Simulation summary

non-crystalline InGaZnO4, O atom (bonded to 2 In, 1 Ga and 1 Zn; 3.26 Å from the defect) at an O vacancy (charge +2; the missing O was bonded to 2 In and 1 Zn; nearest metals In at 1.9 Å, In at 2.3 Å, Zn at 2.4 Å, Ga at 3.4 Å and Ga at 3.5 Å)
functional: r²SCAN
remark: such values missed their lab check; a learned potential made the glass; includes a lasting rearrangement of the glass
quadrupole coupling C_Q of ¹⁷O: 3.71 MHz
field-gradient asymmetry η: 0.78